r²SCAN gives a Ga atom (bonded to 4 O at 1.81 to 1.87 Å) (the higher in coupling of 2 such) in amorphous 3:2:1 indium-gallium-zinc oxide (defect-free, quenched sample 5) (remark: such values missed their lab check; a learned potential made the glass) a ⁷¹Ga quadrupolar coupling constant C_Q of 13.4 MHz and a quadrupolar asymmetry parameter η<sub>Q</sub> of 0.76.
HSE06 on r²SCAN geometries gives a Ga atom (bonded to 5 O; 3.72 Å from the defect) at an O vacancy (charge +2; the missing O was bonded to 3 In and 1 Ga; nearest metals In at 2.0 Å, In at 2.0 Å, Ga at 2.2 Å, In at 2.6 Å and Ga at 3.7 Å) in amorphous In-Ga-O with In:Ga = 3:1 (remark: such values missed their lab check; a learned potential made the glass) a ⁷¹Ga quadrupolar coupling constant C_Q of 5.5 MHz.
HSE06 on r²SCAN geometries predicts that a Ga atom (bonded to 4 O; 3.22 Å from the defect) at interstitial H (charge -1; as H on metal; nearest metals Ga at 1.6 Å, Zn at 2.1 Å, In at 2.8 Å, Zn at 3.0 Å and Zn at 3.2 Å) in amorphous 1:2:1 indium-gallium-zinc oxide (remark: such values missed their lab check; a learned potential made the glass; usually not the lowest form at this charge) has a ⁷¹Ga quadrupolar coupling constant C_Q of -23.1 MHz.
r²SCAN predicts that a Ga atom (bonded to 6 O at 1.91 to 2.10 Å) in amorphous Ga-Zn-O with Ga:Zn = 5:1 (defect-free, quenched sample 3) (remark: such values missed their lab check; a learned potential made the glass) has a ⁷¹Ga quadrupolar coupling constant C_Q of 16.7 MHz and a quadrupolar asymmetry parameter η<sub>Q</sub> of 0.32.
HSE06 on r²SCAN geometries gives a Ga atom (bonded to 4 O and 1 H; to 5 O without the defect; 2.02 Å from the defect) at an O vacancy holding one H (charge +1; as H on metal; the missing O was bonded to 3 Ga; nearest metals Ga at 2.0 Å, Ga at 2.0 Å, Ga at 2.2 Å, Ga at 3.1 Å and Ga at 3.3 Å) in Ga<sub>2</sub>O<sub>3</sub> (amorphous) (remark: such values missed their lab check; a learned potential made the glass) a ⁷¹Ga quadrupolar coupling constant C_Q of 14.1 MHz.
LAK on r²SCAN geometries gives a Ga atom (bonded to 5 O; 3.97 Å from the defect) at an O vacancy (charge +2; the missing O was bonded to 1 In and 2 Ga; nearest metals Ga at 2.2 Å, In at 2.3 Å, Ga at 2.7 Å, Ga at 2.9 Å and Ga at 3.3 Å) in amorphous In-Ga-O with In:Ga = 1:5 (remark: such values missed their lab check; a learned potential made the glass) a ⁷¹Ga quadrupolar coupling constant C_Q of -8.2 MHz.
HSE06 on r²SCAN geometries gives a Ga atom (bonded to 4 O; 3.08 Å from the defect) at interstitial H (charge +1; as a hydroxyl; nearest metals Ga at 2.6 Å, In at 2.7 Å, In at 2.8 Å, In at 2.8 Å and Ga at 3.1 Å) in amorphous In-Ga-O with In:Ga = 2:1 (remark: such values missed their lab check; a learned potential made the glass) a ⁷¹Ga quadrupolar coupling constant C_Q of 8.2 MHz.
HSE06 on r²SCAN geometries predicts that a Ga atom (bonded to 4 O at 1.79 to 1.88 Å) in amorphous Ga-Zn-O with Ga:Zn = 1:1 (defect-free, quenched sample 5) (remark: such values missed their lab check; a learned potential made the glass) has a ⁷¹Ga quadrupolar coupling constant C_Q of -20.2 MHz.
r²SCAN predicts that a Ga atom (bonded to 4 O; 3.28 Å from the defect) at an O vacancy (charge 0; the missing O was bonded to 1 In and 2 Ga; nearest metals Ga at 1.8 Å, In at 1.8 Å, Ga at 2.6 Å, Ga at 3.3 Å and Ga at 3.3 Å) in amorphous 1:4:1 indium-gallium-zinc oxide (remark: such values missed their lab check; a learned potential made the glass) has a ⁷¹Ga quadrupolar coupling constant C_Q of 9.7 MHz and a quadrupolar asymmetry parameter η<sub>Q</sub> of 0.75.
LAK on r²SCAN geometries gives a Ga atom (bonded to 4 O; 2.84 Å from the defect) at interstitial H (charge -1; as H on metal; nearest metals In at 1.7 Å, Ga at 2.7 Å, In at 2.8 Å, Ga at 2.8 Å and Ga at 3.4 Å) in amorphous In-Ga-O with In:Ga = 1:1 (remark: such values missed their lab check; a learned potential made the glass; usually not the lowest form at this charge) a ⁷¹Ga quadrupolar coupling constant C_Q of -12.8 MHz.
LAK on r²SCAN geometries predicts that a Ga atom (bonded to 4 O; 3.74 Å from the defect) at an O vacancy with one H 2.5 Å away (charge -1; as H on metal; the missing O was bonded to 2 Ga and 2 Zn; the metals nearest to the vacant site are Zn at 1.6 Å, Ga at 2.1 Å, Ga at 2.2 Å, Zn at 2.4 Å and Ga at 3.6 Å) in amorphous Ga-Zn oxide (Ga:Zn = 2:1) (remark: such values missed their lab check; a learned potential made the glass; metals trap two of the electrons; the sign means little, as η is near 1) has a ⁷¹Ga quadrupolar coupling constant C_Q of 13.8 MHz.
r²SCAN gives a Ga atom (bonded to 4 O; 3.51 Å from the defect) at interstitial H (charge -1; as H on metal; nearest metals Zn at 1.6 Å, Zn at 1.7 Å, Ga at 3.3 Å, Zn at 3.4 Å and Zn at 3.5 Å) in amorphous Ga-Zn-O with Ga:Zn = 1:5 (remark: such values missed their lab check; a learned potential made the glass; usually not the lowest form at this charge; includes a lasting rearrangement of the glass) a ⁷¹Ga quadrupolar coupling constant C_Q of 14.2 MHz and a quadrupolar asymmetry parameter η<sub>Q</sub> of 0.50.
r²SCAN gives a Ga atom (bonded to 4 O; 3.62 Å from the defect) at an O vacancy holding one H (charge -1; as H on metal; the missing O was bonded to 1 Ga and 3 Zn; nearest metals Ga at 1.7 Å, Zn at 1.9 Å, Zn at 2.1 Å, Zn at 2.3 Å and Ga at 3.5 Å) in amorphous Ga-Zn-O with Ga:Zn = 1:2 (remark: such values missed their lab check; a learned potential made the glass; metals trap two of the electrons, and in HSE06 such forms are almost never as stable as charge +1) a ⁷¹Ga quadrupolar coupling constant C_Q of 14.0 MHz and a quadrupolar asymmetry parameter η<sub>Q</sub> of 0.79.
LAK on r²SCAN geometries predicts that a Ga atom (bonded to 4 O; 3.14 Å from the defect) at an O vacancy (charge +2; the missing O was bonded to 1 In and 2 Ga; nearest metals Ga at 2.0 Å, In at 2.1 Å, In at 2.8 Å, Ga at 3.0 Å and Ga at 3.1 Å) in a-InGaZnO<sub>4</sub> model prepared by cooling at 270 K/ps (remark: such values missed their lab check; a learned potential made the glass) has a ⁷¹Ga quadrupolar coupling constant C_Q of 22.9 MHz.
LAK on r²SCAN geometries gives a Ga atom (bonded to 5 O; 2.62 Å from the defect) at an O vacancy holding one H (charge -1; as H on metal; the missing O was bonded to 2 In and 1 Ga; nearest metals In at 1.9 Å, In at 1.9 Å, Ga at 1.9 Å, In at 3.3 Å and Ga at 3.5 Å) in amorphous In-Ga-O with In:Ga = 1:2 (remark: such values missed their lab check; a learned potential made the glass; metals trap two of the electrons, and in HSE06 such forms are almost never as stable as charge +1; the sign means little, as η is near 1) a ⁷¹Ga quadrupolar coupling constant C_Q of -22.3 MHz.
HSE06 on r²SCAN geometries gives a Ga atom (bonded to 4 O at 1.80 to 1.91 Å) in amorphous In-Ga-Zn oxide (In:Ga:Zn = 1:1:2) (defect-free, quenched sample 7) (remark: such values missed their lab check; a learned potential made the glass; the sign means little, as η is near 1) a ⁷¹Ga quadrupolar coupling constant C_Q of -19.6 MHz.